DFT (PBE) run on CoAgCu (P3m1) finished: cell parameter a = 2.684 Å, unit-cell edge length c = 6.591 Å, mass density = 9.303 g/cm^3, average nearest-neighbor distance = 2.577 Å
DFT (PBE) run on HfNbN2 (C2/m), +2.4% uniaxial strain along [100] finished: cell parameter a = 12.53 Å, unit-cell parameter b = 3.052 Å, unit-cell edge length c = 5.328 Å, mass density = 10.93 g/cm^3, average nearest-neighbor distance = 2.223 Å, smallest first-neighbour distance of hafnium = 2.232 Å
DFT (PBEsol) run on Au3CuNi2Sn2 (Amm2), -3.6% uniaxial strain along [100] finished: cell parameter a = 3.945 Å, unit-cell parameter b = 5.724 Å, unit-cell edge length c = 11.53 Å, mass density = 12.87 g/cm^3, average nearest-neighbor distance = 2.570 Å, smallest first-neighbour distance of tin = 2.560 Å
PBE+D3(BJ) run on W3MoTe8 (Pm), +0.75% uniaxial strain along [001] finished: cell parameter a = 6.275 Å, unit-cell parameter b = 3.482 Å, unit-cell edge length c = 13.57 Å, mass density = 9.341 g/cm^3, average nearest-neighbor distance = 2.743 Å, smallest first-neighbour distance of tellurium = 2.707 Å